Calculated properties

1. SrIrRhO6 (space group #149): DFT-PBEsol (remark: without LO-TO splitting) highest zone-center phonon frequency 662 cm⁻¹
2. LiAsF6 (space group #225): r²SCAN+SOC volume 13 Å³ per atom
3. NbZn2Ag (space group #123): DFT-PBEsol formation energy -0.1 eV per atom
4. MgYPdAu (space group F-43m): DFT-HSE06 calculated band gap 0.0 eV
5. Ba2Zn3Ga (space group #25): DFT-r2SCAN (remark: doubtful: it relaxed to a cell whose proportions differ from the given one's by over 8%) volume 29 Å³ per atom
6. PbSi5C6 (space group #25): HISS volume 11 Å³ per atom
7. CsGaSbH (space group #156): DFT-PBEsol bulk modulus 28 GPa
8. GeC (space group #136): PBEsol+D3 calculated band gap 2.2 eV